Within r²SCAN+rVV10, the (110) Cu$_3$Au$_2$ surface (space group I4/mmm) is found to have a γ$_{surf}$ of 1.51 J m⁻². In experiments on Cu0.6Au0.4 (alloy), the mean surface energy is 0.93 J/m² (1123 K).
Within DFT-r2SCAN, SnGeSi4 (space group R-3m) is found to have a total magnetic moment per atom of 0.00 μ_B/atom.